RuCo2IrRh2Al6 (space group Pmm2), Pmm2 order with 17% unlike pairs | HSEsol (remark: doubtful: it includes the strain energy of another functional's geometry) | total energy minus that of the Pmm2 configuration in which 33% of pairs are unlike: -29.04 meV/atom